At the r2SCAN-D4/SMD//B3LYP-D4 with 12 explicit outer waters level, the aqueous equilibrium [VO(C2HO4)(OH)(H2O)2]⁺ ⇌ [VO(C2O4)(OH)(H2O)2] + H⁺ (ligand, in any protonation state: oxalate) (remark: the same calculation in ωB97M-V/SMD missed its lab check; the method's mean absolute error on like measurements is 2.6 log units; a species often fell apart among outer waters) shows an ionisation constant pKa at 25 °C of -6.3.
According to ωB97M-V/SMD//B3LYP-D4 with 12 explicit outer waters, the protolytic equilibrium [SiF2(OH)2(H2O)] ⇌ [SiF2(OH)3]⁻ + H⁺ in aqueous medium (remark: this method missed its lab check; the method's mean absolute error on like measurements is 1.6 log units) has an ionisation constant pKa at 25 °C of 2.1 and a standard Gibbs free energy of reaction at 25 °C of 11.8 kJ mol⁻¹.